Simulation summary

formula  case  functional  remark  result
amorphous In-Ga-Zn oxide (In:Ga:Zn = 1:3:2)  Ga atom (bonded to 4 O; 3.69 Å from the defect) at an O vacancy with one H 3.8 Å away (charge -1; as H on metal; the missing O was bonded to 3 Ga; the metals nearest to the vacant site are Ga at 1.4 Å, In at 2.1 Å, Zn at 2.4 Å, Ga at 3.3 Å and Ga at 3.4 Å)  r²SCAN  not checked against measurements; a learned potential made the glass; metals trap two of the electrons, and in HSE06 such forms are almost never as stable as charge +1; without the cell's charged background, about 0.2 eV higher per unit of positive charge; with the core hole its sign may differ  initial-state ΔBE(Ga 1s) vs. the Ga mean in the defect-free film -0.22 eV; ΔEB(Ga 1s, initial state) with respect to the same site in the defect-free cell -0.07 eV
adsorbed 3-atom Rh cluster on hydroxylated monoclinic-phase HfO2(-111) carrying 2.3 terminal and 2.3 bridging OH per nm²  -  r2SCAN+rVV10  this method missed its lab check; reactions weren't searched for, so a lower one may exist  energy of a surface-bond-breaking form relative to the ground-state intact form -0.31 eV
RuH2(PF3)3 adsorbed on Al/Ru-terminated RuAl(110)  -  rev-vdW-DF2  some starts fell apart, so it may be short-lived  shortest adsorbate-to-substrate Ru–Al bond distance 2.64 angstrom; shortest ruthenium-ruthenium bond from adsorbate to surface 3.02 angstrom; shortest adsorbate-to-substrate H–Ru bond distance 1.78 angstrom; shortest adsorbate-to-substrate H–Al bond distance 2.01 angstrom; r_max(Ru–P), adsorbate-internal bonds 2.23 angstrom; r_max(F–P), adsorbate-internal bonds 1.60 angstrom
wurtzite gallium nitride  (H_i + O_N) complex, M_tot = 1 μ_B at q = +1, M_tot = 0 μ_B at q = 0, metastable state at q = 0  r²SCAN  one charge is never the lowest (negative U); the pair isn't bound at some charges; one charge would lose its carrier to a band; such values missed their lab check  energy released on relaxing charge state +1 from the equilibrium geometry of charge state 0 to its own 0.88 eV; Huang-Rhys parameter for charge state +1, from the relaxed geometry of charge state 0 21; effective harmonic phonon energy of the q = +1 potential energy curve in the +1/0 configuration coordinate diagram 38 meV; effective harmonic phonon energy of the q = 0 potential energy curve in the +1/0 configuration coordinate diagram 28 meV; emission linewidth at 0 K for hole capture by the 0 charge state 0.47 eV